Computed values

crystal, space group, method, density [g/cm³], energy above competing phases [meV/atom], cohesive energy [eV/atom]
K2NiCl6, Fm-3m, r2SCAN+rVV10, 2.75, -29, 3.10